Simulation summary

With PBEsol ΔSCF on HSE06 geometries, we obtain for an N atom (bonded to 1 Al at 1.87 Å and 3 Ga at 1.92 to 1.95 Å; 3.1 Å from the defect's centre; 3.9 Å into the Al0.25Ga0.75N from the interface at the metal face (0001) of Al0.25Ga0.75N) at a Ga dangling bond (backed by three N) with Si in place of the Ga (charge +1; spin moment 1 μB; 0.8 Å into the Al0.25Ga0.75N from the interface at the metal face (0001) of Al0.25Ga0.75N) in a stack of SiO2 on the polar faces of Al0.25Ga0.75N (remark: atoms' shifts narrowly missed their lab check; one small model of the interface; the mean of any spin-split line) a N 1s BE shift vs. the same atom without the defect of 0.46 eV.